Simulation summary

Task: estimate the HSE12s result for CrSbS2 [C2/m].
Answer: net magnetization 0.0 μB per atom

Q: What does evGW0@r2SCAN give for hexagonal ordered Si0.5Ge0.5 [P-6m2]?
A: The calculated bandgap is 1.0 eV.
Experimentally, Si0.5Ge0.5 (alloy, amorphous) has an optical gap of 1.45 eV (film, hydrogenated a-Si,Ge:H, about 50 at.% Ge, glow discharge, Tauc plot).